Calculated properties

Ca2SnTe3 (Immm) was studied in r2SCAN+rVV10 shifted to the HSE06 gap, where its RI at 589 nm equals 2.97.

Within r²SCAN, InIrO4 (P2/c) is found to have a V_zz(Ir) of -10.6 ×10²¹ V/m² and an Ir quadrupolar asymmetry parameter η_Q of 0.82.

CrFeRuGa (Imm2) was studied in r²SCAN, where its E above hull equals 112 meV/atom, its density of states at the Fermi level equals 0.70 per eV per atom and its Sommerfeld constant without mass enhancement equals 6.60 mJ/(mol K²).

Rb2Cu2CrS4 (P42/mcm) was studied in r2SCAN+SOC, where its magnetic anisotropy constant K equals 0.13 MJ/m³ and its magneto-crystalline anisotropy energy E_MCA equals 0.17 meV per magnetic atom.